First-principles data

At the HSE06 level, a regular silicon–nitrogen bond near the interface of nitrided SiO₂ on silicon(001) (1.5 Å into the amorphous SiO2 from interface 1, total charge 0, reaction: Si-N + HCl → Si-Cl + H-N) (remark: one path at one site in one model; may include a change elsewhere in the stack; not checked against measurements) shows a relative energy of the initial state (zero: separated neutral site and HCl gas molecule) of 1.02 eV, an energy of the transition state with respect to the neutral site plus free HCl of 3.84 eV and an energy change from the isolated neutral site and gaseous HCl to the final state of 1.49 eV.